Q: What does LDA give for the Ta3Al(221) surface in No. 63?
A: The work function Φ is 4.8 eV.

Q: What does r2SCAN give for the ZrPt2Si2(103) surface in No. 139?
A: The work function Φ is 4.4 eV.

Task: estimate the r²SCAN+rVV10 result for the (10-10) surface of Zr5Sb3 in P63/mcm.
Answer: work function Φ 4.2 eV

Q: What does r2SCAN give for the Co3Be5(131) surface in No. 65 (treated as non-magnetic)?
A: The work function Φ is 4.6 eV.

Task: estimate the r2SCAN result for the YScAl(11-20) surface in No. 194.
Answer: work function Φ 3.6 eV

Q: What does r2SCAN give for the Hf5Sb3(11-20) surface in No. 193?
A: The work function Φ is 4.3 eV.

Q: What does r²SCAN+D4 give for the (001) surface of Zr2GeAsTe2 in P-4m2?
A: The work function Φ is 4.6 eV.

Q: What does r2SCAN give for the U3Fe4Ge4(011) surface in No. 71?
A: The work function Φ is 3.5 eV.

Task: estimate the r2SCAN result for the Ti5C4O(10-17) surface in No. 166.
Answer: work function Φ 3.8 eV

Q: What does r2SCAN give for the Gd2CoGa4Ge2(001) surface in No. 139?
A: The work function Φ is 3.0 eV.

Task: estimate the r2SCAN result for the (110) surface of ZrCu2Si2 in I4/mmm.
Answer: work function Φ 4.6 eV

Q: What does r²SCAN+rVV10 give for the LiSn4Se5(100) surface in No. 87?
A: The work function Φ is 4.5 eV.

Task: estimate the r2SCAN result for the Ru2O5(20-1) surface in No. 15.
Answer: work function Φ 6.5 eV

Task: estimate the LDA result for the (21-30) surface of MgTa2N3 in P63/mcm.
Answer: work function Φ 3.7 eV

Q: What does r2SCAN give for the (121) surface of Co4Pt in I4/m?
A: The work function Φ is 5.0 eV.

Q: What does r2SCAN give for the ZrCuGa2(111) surface in No. 123?
A: The work function Φ is 4.0 eV.

Task: estimate the r2SCAN result for the Ti5ON4(011) surface in No. 71.
Answer: work function Φ 3.1 eV

Q: What does r2SCAN give for the Zr5Tl2C3(01-18) surface in No. 166?
A: The work function Φ is 3.2 eV.

Task: estimate the r2SCAN result for the ZrPtZn5(112) surface in No. 123.
Answer: work function Φ 4.1 eV

Q: What does r2SCAN give for the TaZn2Al(110) surface in No. 123?
A: The work function Φ is 4.3 eV.

Task: estimate the r2SCAN result for the Ta8Ir(10-10) surface in No. 148.
Answer: work function Φ 4.7 eV

Task: estimate the r2SCAN result for the Ta2Ru(110) surface in No. 139.
Answer: work function Φ 4.5 eV

Q: What does RPBE give for the (110) facet of maslovite (BiPtTe)?
A: The work function Φ is 4.6 eV.

Task: estimate the LDA result for the (10-10) surface of ScWSi in P-62m.
Answer: work function Φ 3.8 eV